Simulation summary

SiF4/H:4H-SiC(0001), with each top-layer Si bonded to a single H (coverage 1.02 × 10¹⁴ cm⁻², molecular state) was studied in HSE06-D3//r2SCAN+rVV10 (remark: not checked against measurements), where its adsorption energy (negative if bound) equals -0.23 eV.

The etch step (*O)2SiF2 + CH2F2(g) → (*O)SiF3 + *OCH2F (CH2F2 breaking the Si-O back bond) on α-quartz SiO2(0001) with a geminal silanol density of 9.7 nm⁻² (simulation box with 1.44 nm² in-plane area) was studied in r2SCAN+rVV10, where its length of the new Si-F bond in the product equals 1.59 Å and its length of the new O-C bond in the product equals 1.37 Å.

the gas-phase reaction Ir(CH2CHCH2)(CO)3 → Ir(CH2CHCH2)(CO)2 + CO was studied in ωB97M(2)//PBE0-D3(BJ) (remark: not checked against measurements), where its reaction enthalpy at 298 K equals 76.0 kJ/mol.

Within r2SCAN+rVV10, a vacancy of O at the 180° domain wall on (11-20) in R3c LiNbO3 (the Y wall, charge +2, defect at (0.875, 0.25, 0.625) of the non-polar parent's rhombohedral cell, one defect per 82 Å² of wall) (remark: not checked against measurements; uncorrected for its images' field, which can attract the wall) is found to have a binding energy to the wall (positive if they attract) of 0.145 eV and a size of its energy difference between the two domains of 0.000 eV.

Within HSE06 ΔSCF on r2SCAN+rVV10 geometries, an Al atom (bonded to 2 C and Cl, and to O of the surface) of intact adsorbed AlMe2Cl on amorphous Al2O3 with 7.2 OH per nm² (coverage 0.90 per nm²) (remark: its lab check passed, but had no case like this; one small patch, and a learned potential made the glass; the surface is metastable, as it has a lower form; a bond of the surface opens) is found to have a core-level Al 2p3/2 binding-energy shift (relative to the substrate's own line) of -0.74 eV.

a single N adatom on bare tetragonal W2N(001), of the β-Mo2N type was studied in RPBE (remark: the same calculation in r2SCAN+rVV10 missed its lab check on barriers; the adatom is metastable, as it's lower once it enters or rearranges the surface; the surface is metastable, as it has a lower form), where its hopping diffusion barrier in the easiest direction equals 0.551 eV and its hopping diffusion barrier in the second easiest direction equals 0.876 eV.

the gas-phase dissociative electron attachment e⁻ + SbH2(tBu) → SbH(tBu) + H⁻ was studied in B2GP-PLYP-D3(BJ)//ωB97X-D3(BJ) (remark: not checked against measurements), where its thermochemical threshold energy at 0 K equals 2.22 eV.

Within rev-vdW-DF2 on r2SCAN+rVV10 geometries, the reaction Sr-O + H2O → Sr-OH + H-O of one molecule with one Sr-O bond in amorphous SrTiO3 network (for cleavage of one typical Sr–O bond of length 2.59 Å, Sr center bound to 7 O, departing O bound to 1 Ti and 3 Sr, angles at O of 89°, 97° and 110° to the bond) (remark: the same calculation in r2SCAN+rVV10 missed its lab check on reaction energies; a learned potential made the glass; other bonds change too; the search is unsure in glasses with a metal; the attacked bond doesn't fully break) is found to have a reaction energy (from the free gas and the empty glass, negative if favourable) of 0.26 eV.

Within r2SCAN+rVV10//rev-vdW-DF2, *CH2OH → *CH2 + *OH on the Al-terminated (110) facet of Al3Ti (remark: not checked against measurements) is found to have a reaction energy (each species adsorbed separately) of -1.52 eV.

the gas-phase dissociative electron attachment e⁻ + SiI(OMe)2 → SiI(OMe) + OCH3⁻ was studied in r2SCAN-D4//ωB97X-D3(BJ) (remark: not checked against measurements), where its thermochemical threshold energy at 0 K equals 1.60 eV.

the reaction Ti(CH3NCH2)* → Ti* + CH3NCH2* on Si-terminated C49-TiSi2(021) (axes a < c < b) was studied in r2SCAN+rVV10//rev-vdW-DF2 (remark: the same calculation in rev-vdW-DF2 missed its lab check; the surface itself rearranges), where its activation barrier from the adsorbed reactant equals 1.26 eV.

the reaction Ru(dmbd)(CO)* → Ru(CO)* + dmbd* on Ru(10-15) (dmbd: 2,3-dimethylbutadiene) was studied in optB88-vdW//rev-vdW-DF2 (remark: the same calculation in rev-vdW-DF2 missed its lab check; the saddle has no imaginary mode on a rigid slab; the barrier may be too low, as DFT didn't follow the whole path), where its activation barrier from the adsorbed reactant equals 0.37 eV.